First-principles data

Q: What does r2SCAN + spin-orbit coupling give for holes in orthorhombic cadmium uranium oxide CdUO₄ in Cmmm (remark: The holes are so heavy that they may hop rather than move in bands, which the calculation assumes)?
A: The Seebeck coefficient at 900 K (doping 1e+18 per cm³) is 845 μV/K, the Seebeck coefficient at 900 K (doping 1e+19 per cm³) is 647 μV/K, the Seebeck coefficient at 900 K (doping 1e+20 per cm³) is 448 μV/K and the Seebeck coefficient at 900 K (doping 1e+21 per cm³) is 249 μV/K.